Computed values

* Janus monolayer of SnS-type PbGeSe₂ with the GeSe half above and the PbSe half below, relaxed from a polar start: DFT-LDA (remark: not checked against measurements) lattice period along the armchair axis 4.283 angstrom, lattice parameter in the zigzag direction 4.082 angstrom, thickness t between the top and bottom planes of atoms 2.74 angstrom, polar displacement of the metal atoms along the armchair direction 0.263 angstrom, in-plane dipole moment per unit area (2D polarization) 238 pC/m, electrostatic potential jump across the slab, top minus bottom vacuum -0.915 V